Relaxed structures from a DFT study of these cases:
- Al on In's site with added F near the interface of amorphous HfO2 on amorphous In2O3
- Al on In's site near the interface of amorphous HfO2 on amorphous In2O3

They can include metastable forms and reference structures, such as a clean host or a free molecule. Learned potentials proposed many of the starting structures, and made any amorphous part.

A periodic cell (AlFHf40In51O158, charge -1), relaxed in r2SCAN:
251
Lattice="11 0 0 0 11 0 0 0 26.2338" pbc="T T T"
O 10.867 9.488 0.016
O 9.543 7.106 0.232
Hf 7.726 8.111 0.22
Hf 5.801 5.367 0.308
O 5.845 9.426 0.264
O 0.038 4.588 0.463
In 1.907 5.65 0.492
O 1.035 0.831 0.59
O 4.052 6.297 0.551
In 9.811 0.256 0.691
O 7.682 0.97 0.803
O 2.731 3.65 1.027
O 2.745 9.669 1.11
In 4.24 8.241 1.245
In 5.721 0.308 1.441
In 0.736 2.91 1.49
O 3.778 1.26 1.618
O 6.648 7.03 1.622
O 8.698 9.366 1.609
In 10.798 8.27 1.898
O 9.851 2.015 1.95
O 5.871 4.392 2.014
O 1.569 7.121 2.041
In 7.837 2.871 2.14
In 2.116 0.129 2.485
In 4.236 3.127 2.679
O 6.036 1.91 2.82
O 1.061 4.613 3.045
O 0.276 10.059 3.104
O 5.799 10.111 3.226
O 1.232 1.852 3.306
O 8.227 4.59 3.308
O 4.309 7.619 3.268
In 7.622 9.017 3.31
In 6.119 5.962 3.532
In 10.167 5.261 3.691
O 9.956 7.39 3.662
In 2.442 6.381 3.771
O 4.082 4.977 3.927
In 10.282 1.451 4.055
O 8.305 1.918 4.192
O 7.109 7.513 4.515
O 2.759 10.59 4.532
In 6.543 0.714 4.553
O 3.592 2.478 4.624
In 1.634 3.379 4.781
In 4.283 9.049 4.808
O 8.141 10.267 4.926
O 10.494 3.418 5.045
In 0.882 9.617 5.106
O 2.26 8 5.236
In 8.07 3.685 5.454
O 6.409 5.132 5.559
O 1.581 5.417 5.571
O 6.239 2.403 5.706
O 9.314 5.52 5.715
In 8.941 7.534 5.668
O 10.891 0.521 5.832
In 4.698 3.883 5.786
O 5.161 10.7 6.027
In 3.34 0.9 6.202
O 10.416 8.885 6.482
O 4.624 7.997 6.634
O 1.813 2.355 6.659
In 9.133 10.627 6.711
In 10.874 4.824 6.917
In 2.674 6.745 7.007
O 7.614 7.975 7.217
O 4.179 5.259 7.305
In 5.998 6.436 7.25
O 8.151 2.89 7.424
O 4.334 2.389 7.482
Al 0.63 1.317 7.6
O 1.893 10.868 7.621
In 6.359 1.782 7.738
F 10.613 2.811 7.787
In 5.765 9.481 7.858
O 7.464 10.923 8.017
O 1.579 4.968 8.156
O 10.067 6.317 8.271
O 10.337 0.188 8.397
In 2.93 3.496 8.558
O 1.682 7.659 8.566
In 0.417 9.269 8.583
O 7.21 5.306 8.712
O 4.697 10.967 8.967
In 8.305 7.182 9.074
O 5.893 7.779 9.088
In 8.691 3.562 9.296
O 1.521 1.989 9.36
O 9.577 8.886 9.645
In 2.719 0.242 9.653
O 6.532 2.43 9.719
In 0.673 6.021 9.684
In 8.682 10.855 9.952
O 10.397 4.367 10.085
O 3.992 4.175 10.193
In 5.993 4.484 10.216
O 1.348 9.93 10.466
O 9.302 1.824 10.615
In 5.6 0.823 10.777
O 6.725 10.029 10.809
In 0.331 2.798 11.03
In 5.662 8.029 11.134
O 7.91 7.344 11.169
O 7.816 4.293 11.326
O 3.549 7.427 11.258
O 3.632 1.032 11.392
O 0.432 7.129 11.421
O 1.646 4.691 11.539
O 5.7 5.928 11.744
In 9.686 8.283 11.784
In 3.617 5.413 11.942
In 1.972 8.563 11.891
O 9.058 10.304 12.027
In 8.254 2.596 12.409
O 6.699 1.207 12.49
O 0.956 1.579 12.742
In 7.643 5.898 12.723
O 10.218 3.646 12.88
In 0.184 5.483 12.908
In 3.05 2.212 13
O 4.424 3.71 13.123
O 5.819 8.693 13.169
In 7.182 10.283 13.157
O 0.199 9.041 13.284
O 9.483 6.804 13.394
In 10.462 10.986 13.355
O 3.109 9.069 13.569
O 9.236 1.568 14.015
O 7.179 3.512 14.181
O 1.573 3.958 14.247
O 3.963 6.098 14.162
O 3.628 1.04 14.62
Hf 0.114 2.667 14.584
O 6.688 6.059 14.572
O 8.743 9.332 14.643
O 0.768 6.457 14.701
Hf 4.529 8.102 14.701
Hf 5.376 4.347 14.794
In 2.236 10.449 14.82
O 6.871 0.369 15.14
O 0.488 0.558 15.146
Hf 10.429 8.034 15.098
Hf 2.406 5.529 15.505
Hf 7.918 2.221 15.599
O 9.676 3.648 15.648
O 1.181 8.849 15.712
O 6.182 8.458 15.836
O 3.579 3.888 15.94
O 3.851 9.771 16.085
Hf 4.917 0.64 16.189
O 5.88 2.62 16.265
O 9.216 6.547 16.254
O 3.33 7.204 16.327
Hf 7.14 6.854 16.438
Hf 8.062 10.083 16.454
O 9.116 0.843 16.592
O 0.878 2.465 16.613
O 5.691 5.381 16.706
O 10.028 9.386 16.881
Hf 9.39 4.752 17.276
Hf 0.067 0.787 17.395
O 1.709 5.083 17.361
Hf 2.262 8.549 17.365
O 8.028 3.252 17.464
O 6.241 10.739 17.482
O 3.653 1.19 17.634
Hf 2.554 3.153 17.638
O 7.834 8.391 17.756
O 1.5 10.442 17.87
Hf 6.228 4.001 17.99
O 0.65 7.511 18.126
O 7.644 5.633 18.239
O 4.385 3.467 18.555
O 10.59 4.47 18.796
Hf 9.902 8.642 18.79
O 8.481 10.397 18.829
O 1.484 1.694 18.965
O 10.065 1.578 19.051
Hf 6.573 9.695 19.118
O 3.157 9.07 19.185
O 5.837 7.856 19.349
Hf 2.913 0.179 19.361
Hf 1.194 5.846 19.356
O 2.117 3.917 19.635
O 3.135 6.291 19.561
O 9.063 7.202 19.894
O 4.956 10.723 19.922
Hf 0.228 2.944 20.138
O 6.137 4.466 20.078
Hf 7.152 6.407 20.19
O 10.5 9.906 20.243
Hf 8.939 0.605 20.442
Hf 4.085 3.679 20.522
Hf 4.024 7.698 20.477
O 7.2 1.803 20.605
O 0.518 7.419 20.649
O 3.668 1.716 20.779
O 7.184 10.252 21.068
O 0.274 4.913 21.197
O 1.919 10.773 21.215
O 8.425 5.144 21.287
O 9.575 2.496 21.364
Hf 5.616 0.781 21.541
O 5.476 6.657 21.465
Hf 0.849 9.106 21.711
Hf 7.444 3.499 21.835
Hf 9.908 6.535 21.834
O 1.081 2.478 22.005
O 3.182 4.715 21.987
O 7.803 7.603 21.992
O 2.803 8.101 22.024
O 5.366 2.86 22.155
O 9.328 0.127 22.393
O 10.026 8.53 22.632
O 4.25 10.938 22.743
Hf 2.45 1.066 22.833
Hf 8.049 9.563 22.893
Hf 1.314 4.442 23.024
O 6.449 4.8 23.189
O 0.704 6.476 23.187
Hf 10.204 1.802 23.321
Hf 6.445 6.828 23.334
O 6.779 0.333 23.544
O 8.187 2.773 23.524
Hf 4.437 4.394 23.618
O 6.147 8.852 23.614
O 2.985 2.818 23.827
O 1.175 9.061 23.808
O 0.794 0.621 23.854
O 9.291 6.272 23.881
O 4.53 6.449 23.904
O 10.755 3.667 24.038
Hf 2.624 7.324 23.972
O 2.505 5.224 24.527
Hf 5.032 10.312 24.541
Hf 10.49 7.88 24.675
O 8.591 8.995 24.791
O 3.132 0.421 24.872
O 3.539 8.888 24.959
O 9.322 1.14 25.068
Hf 7.407 1.817 25.14
O 6.931 6.573 25.339
In 9.447 4.813 25.396
O 5.019 3.823 25.476
O 5.482 1.095 25.62
O 1.308 7.378 25.602
Hf 1.754 10.102 25.569
In 3.544 2.221 25.896
O 7.805 3.708 26.198

A periodic cell (AlFHf40In51O158, charge +1), relaxed in r2SCAN:
251
Lattice="11 0 0 0 11 0 0 0 26.2338" pbc="T T T"
O 7.809 3.674 0.009
O 10.892 9.515 0.014
Hf 7.739 8.113 0.234
O 9.565 7.156 0.265
O 5.823 9.409 0.328
O 0.024 4.57 0.418
Hf 5.76 5.383 0.362
In 1.877 5.651 0.499
O 4.02 6.323 0.483
O 1.076 0.877 0.583
In 9.848 0.263 0.66
O 7.75 0.91 0.766
O 2.757 3.658 1.011
O 2.73 9.725 1.089
In 4.132 8.234 1.23
In 5.772 0.308 1.444
In 0.786 2.939 1.471
O 3.835 1.263 1.625
O 6.738 6.987 1.607
O 8.709 9.382 1.645
In 10.818 8.331 1.862
O 9.942 1.991 1.956
O 1.645 7.255 1.995
In 7.973 2.872 2.103
O 5.666 4.555 2.167
In 2.15 0.187 2.457
O 6.164 1.989 2.691
In 4.243 3.061 2.722
O 1.076 4.775 2.914
O 0.26 10.211 3.109
O 8.328 4.686 3.189
O 4.346 7.5 3.243
O 1.433 1.977 3.344
O 5.769 10.213 3.343
In 7.657 9.251 3.377
In 6.571 5.978 3.463
In 10.246 5.407 3.679
In 2.453 6.402 3.713
O 10.096 7.54 3.722
In 10.372 1.472 4.01
O 8.334 1.977 4.164
O 3.539 4.519 4.196
O 7.208 7.651 4.517
O 2.81 10.556 4.496
In 6.444 0.979 4.623
O 4.392 2.049 4.664
In 1.631 3.601 4.743
In 4.36 9.035 4.706
O 10.498 3.483 4.785
In 0.907 9.574 5.028
O 8.071 10.423 5.04
O 2.332 8.015 5.175
O 6.474 5.096 5.412
In 8.327 3.704 5.461
O 1.317 5.589 5.559
O 9.334 5.633 5.699
In 8.999 7.642 5.672
O 10.95 0.55 5.812
In 4.877 3.779 5.826
In 3.352 0.881 6.106
O 6.715 2.486 6.215
O 5.297 10.832 6.239
O 1.754 2.445 6.55
O 4.721 8.039 6.517
O 10.469 8.958 6.507
In 9.166 10.711 6.725
In 2.707 6.73 6.898
In 10.809 4.923 7.035
In 6.053 6.456 7.103
O 4.257 5.282 7.202
O 9.458 3.256 7.287
O 7.669 7.952 7.282
O 4.252 2.402 7.446
Al 0.754 1.229 7.464
O 2.01 10.874 7.549
In 5.843 9.416 7.833
In 6.08 1.46 7.881
O 1.674 5.06 8.089
O 7.597 10.924 8.22
O 10.435 0.302 8.349
In 2.894 3.51 8.532
O 7.215 5.258 8.546
O 10.192 6.361 8.499
O 1.823 7.724 8.484
In 0.461 9.238 8.543
O 4.808 0.075 8.998
In 8.673 3.526 9.146
In 8.344 7.107 9.145
O 5.784 7.74 9.051
O 1.483 1.977 9.214
F 10.82 3.988 9.478
In 2.759 0.282 9.615
O 6.664 2.581 9.611
O 9.635 8.978 9.614
In 0.975 6.137 9.71
In 8.958 0.005 9.937
In 5.95 4.627 10.073
O 3.977 4.162 10.165
O 1.423 9.929 10.391
O 9.357 1.993 10.595
O 8.909 4.963 10.714
In 5.539 0.996 10.883
In 0.41 2.725 11.063
O 7.787 7.577 11.112
In 5.334 8.051 11.071
O 3.292 7.292 11.177
O 6.033 10.005 11.22
O 3.548 1.266 11.305
O 1.51 4.703 11.409
O 0.356 7.146 11.404
O 7.751 4.604 11.565
O 5.579 5.968 11.631
In 9.644 8.341 11.729
In 1.898 8.598 11.93
In 3.554 5.321 11.98
O 8.92 10.342 11.962
O 6.844 1.273 12.394
In 8.289 2.733 12.466
O 0.952 1.529 12.757
O 10.25 3.615 12.795
In 0.001 5.523 12.832
In 7.325 6.447 12.842
In 2.991 2.227 13.097
O 4.449 3.67 13.116
In 6.995 10.223 13.107
O 5.944 8.281 13.24
O 0.181 9.056 13.242
O 9.375 6.906 13.376
O 3.205 9.05 13.51
In 10.174 10.833 13.592
O 9.232 1.603 14.021
O 3.882 6.049 14.119
O 7.138 3.412 14.225
O 1.619 3.867 14.153
O 3.631 0.947 14.594
Hf 0.127 2.603 14.567
O 8.762 9.377 14.572
O 6.586 5.961 14.691
O 0.671 6.34 14.663
Hf 4.506 8.016 14.755
In 2.202 10.38 14.766
Hf 5.363 4.246 14.851
O 6.822 0.273 15.078
Hf 10.382 7.946 15.116
O 0.467 0.504 15.151
Hf 2.357 5.452 15.471
Hf 7.897 2.147 15.622
O 9.684 3.599 15.625
O 1.169 8.762 15.651
O 3.549 3.825 15.923
O 6.192 8.408 15.86
O 3.807 9.694 16.079
Hf 4.883 0.571 16.203
O 9.131 6.482 16.231
O 5.859 2.526 16.296
O 3.304 7.122 16.312
Hf 8.018 9.992 16.452
O 9.105 0.739 16.557
O 0.897 2.429 16.573
Hf 7.078 6.779 16.556
O 5.647 5.277 16.797
O 9.954 9.209 16.824
Hf 9.379 4.692 17.26
O 1.69 5.029 17.336
Hf 2.239 8.505 17.345
Hf 0.067 0.783 17.397
O 8.033 3.185 17.454
O 6.238 10.697 17.473
O 3.609 1.119 17.621
Hf 2.548 3.114 17.655
O 7.797 8.332 17.792
O 1.425 10.378 17.864
Hf 6.237 3.91 18.056
O 0.631 7.455 18.086
O 7.649 5.554 18.283
O 4.382 3.371 18.571
O 10.584 4.43 18.775
Hf 9.903 8.594 18.805
O 8.482 10.349 18.801
O 1.466 1.661 18.946
O 10.043 1.562 19.027
Hf 6.564 9.653 19.129
O 3.134 9.04 19.154
Hf 1.18 5.813 19.343
O 5.812 7.814 19.326
Hf 2.891 0.131 19.37
O 3.112 6.273 19.532
O 2.112 3.885 19.629
O 9.033 7.189 19.907
O 4.941 10.68 19.92
Hf 0.212 2.92 20.136
O 6.104 4.436 20.109
Hf 7.128 6.379 20.226
O 10.487 9.89 20.237
Hf 8.937 0.568 20.427
Hf 4.076 3.631 20.538
Hf 4.002 7.67 20.465
O 7.193 1.778 20.591
O 0.481 7.408 20.605
O 3.651 1.667 20.794
O 7.188 10.22 21.058
O 0.268 4.891 21.175
O 1.908 10.743 21.211
O 8.42 5.108 21.285
O 9.571 2.459 21.353
Hf 5.619 0.746 21.54
O 5.459 6.667 21.469
Hf 0.836 9.078 21.706
Hf 7.434 3.469 21.844
Hf 9.897 6.507 21.833
O 1.084 2.451 21.991
O 3.19 4.702 21.977
O 7.792 7.563 22.009
O 2.775 8.078 22.007
O 5.362 2.817 22.163
O 9.331 0.103 22.384
O 10.013 8.5 22.623
O 4.258 10.899 22.744
Hf 2.478 1.057 22.819
Hf 8.057 9.537 22.896
Hf 1.321 4.43 23.008
O 6.435 4.791 23.172
O 0.699 6.461 23.156
Hf 10.229 1.775 23.298
Hf 6.424 6.818 23.36
O 6.79 0.326 23.535
O 8.206 2.79 23.541
Hf 4.43 4.389 23.631
O 6.159 8.847 23.64
O 2.991 2.812 23.817
O 1.159 9.044 23.803
O 0.826 0.6 23.858
O 9.289 6.252 23.902
O 4.509 6.447 23.887
O 10.764 3.643 24.007
Hf 2.608 7.312 23.968
O 2.497 5.212 24.513
Hf 5.038 10.302 24.552
Hf 10.483 7.861 24.677
O 8.605 8.995 24.794
O 3.166 0.439 24.863
O 9.359 1.139 25.044
O 3.52 8.895 24.957
Hf 7.427 1.778 25.125
In 9.435 4.74 25.347
O 6.895 6.577 25.361
O 5.038 3.833 25.494
Hf 1.757 10.14 25.519
O 5.51 1.08 25.629
O 1.285 7.345 25.586
In 3.573 2.229 25.896

A periodic cell (AlFHf40In51O158, charge +1), relaxed in r2SCAN:
251
Lattice="11 0 0 0 11 0 0 0 26.2338" pbc="T T T"
O 7.789 3.703 0.036
O 9.567 7.116 0.25
Hf 7.723 8.103 0.214
O 5.832 9.376 0.311
O 0.044 4.556 0.403
Hf 5.804 5.347 0.354
In 1.907 5.621 0.442
O 4.056 6.29 0.49
O 1.043 0.83 0.582
In 9.831 0.225 0.676
O 7.73 0.869 0.752
O 2.736 3.631 1.018
O 2.742 9.664 1.099
In 4.169 8.191 1.262
In 5.735 0.277 1.41
In 0.748 2.899 1.448
O 3.786 1.218 1.602
O 6.72 6.973 1.604
O 8.7 9.324 1.635
In 10.812 8.233 1.807
O 9.885 1.988 1.962
O 1.656 7.158 1.984
In 7.924 2.894 2.122
O 5.684 4.503 2.161
In 2.114 0.12 2.467
O 6.125 1.945 2.659
In 4.226 3.013 2.687
O 0.998 4.676 2.964
O 0.228 10.094 2.994
O 1.325 1.892 3.307
O 8.284 4.697 3.281
O 4.374 7.407 3.287
In 7.569 9.225 3.318
O 5.676 10.151 3.282
In 6.427 5.985 3.478
In 2.433 6.295 3.696
In 10.234 5.348 3.804
O 10.235 7.516 3.793
In 10.272 1.473 4.025
O 8.253 2.012 4.159
O 3.524 4.468 4.156
O 7.211 7.617 4.471
O 2.677 10.404 4.5
In 6.353 0.92 4.572
O 4.276 1.967 4.613
In 1.636 3.479 4.697
In 4.291 8.954 4.764
In 0.751 9.306 4.871
O 7.996 10.429 4.944
O 10.476 3.401 4.986
O 2.288 7.864 5.164
O 6.336 5.083 5.445
In 8.138 3.728 5.459
O 1.287 5.414 5.614
In 8.941 7.554 5.644
O 10.794 0.415 5.742
In 4.755 3.684 5.824
O 9.347 5.584 5.784
In 3.262 0.76 6.086
O 6.534 2.409 6.13
O 5.159 10.669 6.142
O 1.749 2.211 6.353
O 10.418 8.83 6.489
O 4.643 7.916 6.596
In 9.057 10.541 6.683
In 2.566 6.589 6.898
In 10.753 4.51 7.016
In 5.949 6.336 7.208
O 7.608 7.883 7.241
Al 0.559 1.134 7.267
O 8.971 3.353 7.34
O 4.124 5.157 7.254
O 4.157 2.31 7.466
O 1.89 10.926 7.689
In 6.015 1.403 7.84
In 5.779 9.345 7.826
O 7.484 10.832 8.087
F 0.125 2.548 8.207
O 1.506 4.895 8.205
O 10.306 0.11 8.314
O 1.657 7.619 8.449
In 2.958 3.523 8.632
In 0.442 9.271 8.579
O 7.14 5.267 8.684
O 10.026 5.958 8.722
O 4.772 10.946 8.963
O 5.876 7.715 9.134
In 8.172 7.176 9.166
In 8.551 3.485 9.311
O 6.563 2.406 9.606
O 9.592 8.8 9.618
In 2.76 0.254 9.69
In 1.099 6.106 9.829
O 1.982 2.166 9.927
O 10.065 4.953 9.855
In 8.769 10.823 9.939
O 3.995 4.291 10.227
In 5.975 4.519 10.258
O 1.396 9.889 10.421
O 9.414 1.927 10.572
In 5.71 0.741 10.806
O 6.793 9.961 10.838
In 0.416 2.78 11.126
O 7.893 7.342 11.234
O 3.445 7.363 11.225
In 5.604 8.012 11.182
O 7.787 4.276 11.315
O 3.792 0.635 11.518
O 1.572 4.744 11.467
O 0.462 7.175 11.466
O 5.693 5.938 11.806
In 9.698 8.28 11.793
In 1.978 8.627 11.969
O 9.138 10.34 11.988
In 3.613 5.397 12.053
In 8.313 2.623 12.427
O 6.804 1.205 12.47
O 10.256 3.674 12.722
In 7.635 5.891 12.781
O 1.076 1.62 12.852
In 3.186 2.032 12.904
In 0.191 5.533 12.98
O 4.393 3.661 13.125
O 5.811 8.698 13.175
In 7.205 10.257 13.158
O 0.216 9.033 13.322
O 9.48 6.806 13.415
O 3.14 9.057 13.617
In 10.329 10.884 13.593
O 9.304 1.639 14.021
O 7.195 3.538 14.164
O 1.49 4.12 14.243
O 3.965 6.091 14.175
O 3.677 1.023 14.641
Hf 0.192 2.674 14.594
O 6.655 6.075 14.607
O 8.807 9.454 14.593
Hf 5.37 4.338 14.822
O 0.782 6.528 14.758
Hf 4.564 8.12 14.763
In 2.271 10.462 14.863
O 6.9 0.39 15.133
O 0.517 0.561 15.205
Hf 10.464 8.043 15.154
Hf 2.413 5.554 15.544
Hf 7.948 2.241 15.602
O 9.704 3.681 15.602
O 1.21 8.883 15.748
O 6.279 8.505 15.81
O 3.568 3.892 15.928
O 3.903 9.77 16.109
Hf 4.949 0.653 16.215
O 9.201 6.557 16.25
O 5.902 2.639 16.256
O 3.369 7.223 16.349
Hf 7.149 6.857 16.483
Hf 8.059 10.096 16.479
O 9.142 0.848 16.579
O 0.909 2.498 16.593
O 5.696 5.37 16.728
O 10.006 9.338 16.863
Hf 9.418 4.756 17.262
Hf 0.1 0.82 17.416
O 8.062 3.257 17.448
O 1.729 5.095 17.383
Hf 2.276 8.549 17.406
O 6.275 10.76 17.496
O 3.661 1.2 17.635
Hf 2.578 3.164 17.662
O 7.831 8.393 17.783
O 1.497 10.443 17.898
Hf 6.26 3.999 18.012
O 0.653 7.512 18.119
O 7.668 5.628 18.248
O 4.41 3.472 18.557
O 10.608 4.472 18.785
Hf 9.913 8.642 18.807
O 8.502 10.404 18.815
O 1.493 1.715 18.948
O 10.073 1.594 19.052
Hf 6.589 9.697 19.137
O 3.179 9.089 19.199
Hf 2.93 0.188 19.376
Hf 1.205 5.851 19.368
O 5.844 7.861 19.351
O 3.139 6.319 19.541
O 2.14 3.925 19.646
O 9.07 7.21 19.901
O 4.976 10.743 19.915
Hf 0.235 2.956 20.145
O 6.154 4.467 20.087
Hf 7.16 6.409 20.207
O 10.505 9.918 20.249
Hf 8.956 0.609 20.445
Hf 4.109 3.683 20.533
Hf 4.038 7.7 20.486
O 7.219 1.808 20.61
O 0.518 7.432 20.639
O 3.679 1.72 20.787
O 7.203 10.253 21.069
O 0.286 4.917 21.187
O 1.932 10.779 21.21
O 8.441 5.141 21.286
O 9.586 2.498 21.372
Hf 5.635 0.79 21.54
O 5.487 6.658 21.465
Hf 0.857 9.114 21.71
Hf 9.915 6.534 21.834
Hf 7.466 3.499 21.851
O 1.1 2.478 21.998
O 3.206 4.723 21.987
O 7.809 7.595 21.996
O 2.803 8.105 22.02
O 5.385 2.857 22.16
O 9.341 0.128 22.397
O 10.031 8.526 22.628
O 4.275 10.932 22.74
Hf 2.477 1.071 22.824
Hf 8.069 9.556 22.895
Hf 1.331 4.441 23.013
O 6.46 4.801 23.189
O 0.707 6.472 23.179
Hf 10.234 1.796 23.318
Hf 6.45 6.825 23.346
O 6.81 0.336 23.555
O 8.21 2.803 23.559
Hf 4.452 4.397 23.629
O 6.164 8.853 23.625
O 0.823 0.612 23.846
O 3.004 2.821 23.821
O 1.178 9.054 23.801
O 9.287 6.266 23.889
O 4.53 6.455 23.881
O 10.771 3.668 24.013
Hf 2.63 7.323 23.962
O 2.516 5.22 24.519
Hf 5.035 10.298 24.536
Hf 10.498 7.868 24.664
O 8.601 8.984 24.791
O 3.15 0.424 24.861
O 3.538 8.893 24.947
O 9.369 1.157 25.067
Hf 7.428 1.766 25.128
In 9.434 4.769 25.361
O 6.913 6.556 25.352
O 5.038 3.817 25.493
Hf 1.763 10.111 25.538
O 5.494 1.074 25.621
O 1.308 7.366 25.591
In 3.564 2.218 25.885
O 10.877 9.485 26.218

A periodic cell (AlFHf40In51O158, net moment 1 μB), relaxed in r2SCAN:
251
Lattice="11 0 0 0 11 0 0 0 26.2338" pbc="T T T"
O 10.87 9.493 0.017
O 9.547 7.11 0.223
Hf 7.73 8.123 0.201
Hf 5.824 5.355 0.31
O 5.855 9.433 0.259
O 0.046 4.59 0.469
In 1.915 5.652 0.477
O 1.044 0.825 0.596
O 4.07 6.284 0.563
In 9.811 0.259 0.677
O 7.686 0.978 0.796
O 2.738 3.648 1.034
O 2.751 9.654 1.117
In 4.261 8.238 1.226
In 5.728 0.31 1.432
In 0.743 2.903 1.483
O 3.785 1.254 1.621
O 6.664 7.058 1.638
O 8.703 9.368 1.603
In 10.789 8.268 1.887
O 9.862 2.008 1.952
O 5.893 4.397 2.032
O 1.545 7.102 2.043
In 7.854 2.862 2.141
In 2.125 0.115 2.485
In 4.254 3.114 2.675
O 6.055 1.903 2.821
O 1.068 4.595 3.062
O 0.276 10.053 3.119
O 5.788 10.1 3.215
O 1.238 1.835 3.305
O 8.265 4.556 3.347
O 4.308 7.597 3.258
In 7.587 8.976 3.267
In 6.074 5.97 3.531
O 9.929 7.378 3.646
In 10.191 5.258 3.714
In 2.443 6.36 3.755
O 4.077 4.955 3.934
In 10.3 1.409 4.046
O 8.328 1.869 4.204
In 6.564 0.682 4.541
O 7.062 7.511 4.525
O 2.76 10.565 4.54
O 3.605 2.45 4.624
In 1.658 3.349 4.766
In 4.293 9.03 4.797
O 8.142 10.189 4.924
O 10.509 3.393 5.077
In 0.886 9.582 5.108
O 2.268 7.971 5.227
In 8.091 3.673 5.436
O 6.421 5.112 5.549
O 1.609 5.378 5.583
In 8.916 7.544 5.609
O 6.253 2.381 5.685
O 10.894 0.492 5.845
In 4.713 3.858 5.781
O 9.382 5.544 5.778
O 5.175 10.675 6.018
In 3.347 0.877 6.195
O 10.425 8.836 6.498
O 4.633 7.972 6.632
O 1.807 2.338 6.667
In 9.138 10.588 6.7
In 10.929 4.71 6.903
In 2.693 6.712 6.979
In 6.011 6.411 7.229
O 7.654 7.909 7.231
O 4.191 5.23 7.314
O 8.161 2.895 7.402
O 4.347 2.362 7.468
Al 0.627 1.283 7.593
O 1.895 10.849 7.624
In 6.38 1.762 7.704
F 10.609 2.768 7.848
In 5.771 9.465 7.843
O 7.478 10.904 8.009
O 1.582 4.916 8.181
O 10.336 0.155 8.404
O 10.02 6.027 8.488
O 1.615 7.592 8.505
In 2.951 3.453 8.554
In 0.424 9.257 8.587
O 7.178 5.295 8.729
O 4.703 10.95 8.93
In 8.23 7.175 9.138
O 5.911 7.775 9.093
In 8.632 3.563 9.287
O 1.525 1.975 9.384
In 2.728 0.216 9.64
O 9.576 8.827 9.631
O 6.536 2.436 9.682
In 0.861 6 9.774
In 8.716 10.847 9.945
O 10.326 4.469 10.08
O 3.961 4.132 10.227
In 5.954 4.475 10.229
O 1.373 9.886 10.436
O 9.317 1.867 10.582
In 5.631 0.805 10.719
O 6.74 10.016 10.789
In 0.328 2.796 11.028
In 5.619 8.02 11.137
O 3.493 7.399 11.225
O 7.882 7.356 11.215
O 7.785 4.299 11.322
O 3.677 0.945 11.368
O 0.426 7.137 11.447
O 1.611 4.72 11.494
O 5.675 5.929 11.746
In 9.679 8.283 11.795
In 1.956 8.576 11.927
In 3.603 5.406 11.981
O 9.069 10.32 12.004
In 8.251 2.606 12.394
O 6.695 1.221 12.452
In 7.62 5.892 12.747
O 1.03 1.659 12.761
O 10.216 3.657 12.801
In 3.111 2.146 12.94
In 0.174 5.503 12.951
O 4.396 3.709 13.132
O 5.797 8.701 13.15
In 7.143 10.293 13.115
O 0.194 9.029 13.3
O 9.465 6.805 13.412
O 3.118 9.07 13.575
In 10.276 10.872 13.582
O 9.239 1.618 14.005
O 7.17 3.531 14.17
O 1.502 4.082 14.249
O 3.948 6.115 14.162
Hf 0.143 2.679 14.544
O 3.647 1.036 14.609
O 6.65 6.077 14.584
O 8.78 9.435 14.595
O 0.765 6.51 14.734
Hf 4.538 8.121 14.721
Hf 5.362 4.352 14.808
In 2.24 10.467 14.808
O 6.869 0.388 15.126
Hf 10.438 8.027 15.129
O 0.497 0.58 15.152
Hf 2.403 5.557 15.521
Hf 7.92 2.241 15.594
O 9.681 3.66 15.619
O 1.18 8.891 15.72
O 6.239 8.498 15.8
O 3.559 3.901 15.928
O 3.863 9.785 16.081
Hf 4.919 0.658 16.192
O 9.187 6.55 16.246
O 5.878 2.64 16.259
O 3.343 7.235 16.335
Hf 7.13 6.861 16.46
Hf 8.039 10.092 16.459
O 9.124 0.841 16.569
O 0.894 2.497 16.582
O 5.681 5.385 16.72
O 9.985 9.33 16.853
Hf 9.395 4.752 17.261
Hf 0.078 0.84 17.398
O 1.717 5.107 17.374
Hf 2.257 8.575 17.372
O 8.035 3.257 17.454
O 6.243 10.76 17.482
O 3.644 1.204 17.628
Hf 2.555 3.175 17.644
O 7.806 8.398 17.771
O 1.473 10.462 17.881
Hf 6.234 4.007 18.002
O 0.647 7.529 18.117
O 7.647 5.635 18.242
O 4.386 3.481 18.553
O 10.592 4.485 18.786
Hf 9.898 8.655 18.794
O 8.484 10.411 18.809
O 1.478 1.726 18.949
O 10.058 1.606 19.043
Hf 6.57 9.71 19.124
O 3.151 9.095 19.185
Hf 2.909 0.201 19.365
Hf 1.193 5.866 19.358
O 5.827 7.873 19.35
O 2.118 3.937 19.641
O 3.132 6.313 19.561
O 9.061 7.218 19.891
O 4.953 10.741 19.919
Hf 0.222 2.968 20.142
O 6.134 4.482 20.081
Hf 7.148 6.422 20.192
O 10.49 9.925 20.244
Hf 8.94 0.62 20.435
Hf 4.082 3.698 20.524
Hf 4.022 7.718 20.478
O 7.198 1.818 20.599
O 0.512 7.441 20.643
O 3.664 1.733 20.775
O 7.189 10.266 21.06
O 0.269 4.931 21.195
O 1.912 10.795 21.209
O 8.421 5.16 21.284
O 9.572 2.511 21.361
Hf 5.614 0.8 21.539
O 5.473 6.674 21.465
Hf 0.845 9.126 21.71
Hf 7.443 3.512 21.834
Hf 9.905 6.551 21.833
O 1.079 2.497 22.004
O 3.182 4.73 21.993
O 7.802 7.615 21.989
O 2.799 8.121 22.023
O 5.363 2.873 22.154
O 9.324 0.145 22.389
O 10.026 8.544 22.63
O 4.247 10.951 22.739
Hf 2.446 1.079 22.835
Hf 8.052 9.577 22.889
Hf 1.312 4.456 23.025
O 6.447 4.811 23.19
O 0.704 6.491 23.187
Hf 10.204 1.817 23.318
Hf 6.443 6.838 23.332
O 6.777 0.349 23.538
O 8.186 2.79 23.524
Hf 4.436 4.404 23.622
O 6.154 8.863 23.617
O 0.79 0.635 23.85
O 2.987 2.828 23.832
O 1.179 9.075 23.807
O 9.29 6.285 23.879
O 4.529 6.46 23.902
O 10.754 3.682 24.039
Hf 2.627 7.337 23.966
O 2.504 5.235 24.53
Hf 5.033 10.325 24.532
Hf 10.496 7.89 24.669
O 8.6 9.012 24.787
O 3.13 0.423 24.872
O 3.548 8.892 24.962
O 9.321 1.155 25.065
Hf 7.405 1.83 25.134
O 6.927 6.581 25.343
In 9.454 4.828 25.4
O 5.026 3.827 25.48
O 5.482 1.103 25.617
O 1.318 7.394 25.602
Hf 1.762 10.097 25.574
In 3.545 2.222 25.895
O 7.803 3.728 26.208
